compound  space group  case  functional  G0W0 ionization potential [eV]  electron affinity from one-shot GW [eV]
tetragonal TlAl3P2S2  I-4m2  (001) facet  band alignment in G0W0 (on r2SCAN's bands)  5.03  2.04
monoclinic BaAlO(BO3)  C2/c  (100) facet  G0W0@r2SCAN, with the vacuum from r2SCAN  7.92  0.25